trigonal Co$_{2}$Pd$_{7}$ in P$\bar{3}$1m, No. 162 by LDA → cell volume per atom 13.5 Å³ per atom
orthorhombic Mg$_{3}$MoN$_{4}$ in Pmn2$_{1}$, No. 31 by r2SCAN → cell volume per atom 12.8 Å³ per atom
trigonal Zn$_{3}$N$_{2}$ in P$\bar{3}$m1, No. 164 by r²SCAN+D3(BJ)-ATM → formation energy from the elements 0.12 eV per atom; vs expt.: Zn3N2 (cubic, Ia-3): formation enthalpy = -22.6 kJ/mol (298 K)
tetragonal LuSb2O4Cl in #123 by WC → calculated smallest direct gap 1.350 eV
orthorhombic CsTlAg$_{2}$Br$_{4}$ in I222, No. 23 by PBEsol → calculated band gap 2.19 eV
rhombohedral Sb$_{4}$Te$_{3}$ in R$\bar{3}$m, No. 166 by SevenNet-l3i5+D3(BJ) (machine-learned potential) → formation energy from the elements -0.10 eV per atom
monoclinic NbCr$_{2}$Se$_{5}$S in Cm, No. 8, uniaxial strain ε = +1% along [010] by TM → DOS near E$_{F}$ (about ±0.2 eV) 0.359 states/eV per atom, electron spin polarization in an energy window around E$_{F}$ 39.36 %, largest on-site spin moment 2.657 μ_B
tetragonal Cs$_{3}$Ag$_{2}$I in P4/mmm, No. 123, uniaxial strain ε = -3% along [100] by HSE06 → calculated band gap 0.40 eV
tetragonal SrGeTe$_{2}$ in P4/mmm, No. 123 by r²SCAN+SOC → conduction-band effective mass 0.11 m₀
Pb2Cd2SnSe5 in P-1, at 4 GPa by SG4 (remark: doubtful: the gap is so narrow that the bands may be inverted) → directional harmonic mean hole mass ⟨1/m$_{h}$*⟩⁻¹ 0.316 m₀
tetragonal Ga$_{8}$P$_{7}$Sb in I$\bar{4}$2m, No. 121, biaxial ε$_{∥}$ = +0.8%, (001) plane by r2SCAN → cell volume per atom 21.4 Å³ per atom
orthorhombic CsKS in Pnma, No. 62 by DD-PBE0 → calculated smallest direct gap 4.227 eV
CsKTeSe in P3m1 by PET-OMat-S (machine-learned potential) → lowest zone-center optical phonon frequency (negative if imaginary) 42.38 cm-1
monoclinic W$_{2}$MoCo$_{2}$Ni$_{7}$ in C2/m, No. 12, biaxial ε$_{∥}$ = -3%, (010) plane by r2SCAN → largest W–ligand distance in the first coordination shell 2.604 angstrom, perpendicular strain ε$_{⊥}$ along the (010) normal 3.635 %
tetragonal CaPdSi$_{2}$Ge in I4mm, No. 107, fixed CaPdGa$_{2}$Ge cell by optB86b-vdW → DOS near E$_{F}$ (about ±0.2 eV) 0.223 states/eV per atom
tetragonal TiMo$_{2}$SiN$_{2}$ in P4mm, No. 99 by PET-OMat-S (machine-learned potential) (remark: without LO-TO splitting) → highest Γ-point phonon frequency 575 cm-1